[r²SCAN+rVV10 with HSE06 band edges] R-3 ZnTiO3(0001) on P-3m1 ZrS2(0001): valence offset (film less substrate) = 0.406 eV, conduction offset (film less substrate) = 3.50 eV
[r²SCAN+rVV10 with HSE06 band edges] WS2 (0001) [P6_3/mmc] on top of SrBi2Ta2O9 (110) [Cmc2_1]: valence offset (film less substrate) = 1.55 eV, conduction offset (film less substrate) = -0.684 eV
[r²SCAN+rVV10 with HSE06 band edges] Ca3WO6 (10-1) [P2_1/c] on top of CaH2 (011) [Pnma]: valence offset (film less substrate) = -1.67 eV, conduction offset (film less substrate) = -1.18 eV
[r²SCAN+rVV10 with HSE06 band edges] AlN (10-10) [P6_3mc] on top of Li2PdO2 (011) [Immm]: valence offset (film less substrate) = 0.933 eV, conduction offset (film less substrate) = 3.33 eV
[r²SCAN+rVV10 with HSE06 band edges] MgO (100) [Fm-3m] on top of Ar (100) [Fm-3m]: valence offset (film less substrate) = 5.01 eV, conduction offset (film less substrate) = 1.29 eV
[r²SCAN+rVV10 with HSE06 band edges] MgSiN2 (100) [Pna2_1] on top of CuInSe2 (110) [I-42d], lattice match 2: valence offset (film less substrate) = -1.51 eV, conduction offset (film less substrate) = 3.33 eV
[r²SCAN+rVV10 with HSE06 band edges] P42/mbc SeO2(100) on Pna21 ZnSiN2(010): valence offset (film less substrate) = -1.96 eV, conduction offset (film less substrate) = -1.83 eV
[r²SCAN+rVV10 with HSE06 band edges] TlCl (110) [Pm-3m] on top of La2SiO5 (010) [P2_1/c]: valence offset (film less substrate) = 1.12 eV, conduction offset (film less substrate) = -2.86 eV
[r²SCAN+rVV10 with HSE06 band edges] NaH (100) [Fm-3m] on top of Al2O3 (0001) [R-3c]: valence offset (film less substrate) = 0.918 eV, conduction offset (film less substrate) = -2.38 eV
[r²SCAN+rVV10 with HSE06 band edges] AgGaTe2 (103) [I-42d] on top of MoS2 (0001) [P6_3/mmc]: valence offset (film less substrate) = 0.615 eV, conduction offset (film less substrate) = 0.227 eV
[r²SCAN+rVV10 with HSE06 band edges] BaSiO3 (001) [P2_12_12_1] on top of Ga2O3 (100) [C2/m]: valence offset (film less substrate) = -0.185 eV, conduction offset (film less substrate) = 2.11 eV
[r²SCAN+rVV10 with HSE06 band edges] R-3m RbHoSe2(10-11) on Fd-3m Si(100) (remark: 4f levels left out): valence offset (film less substrate) = -1.12 eV, conduction offset (film less substrate) = 0.332 eV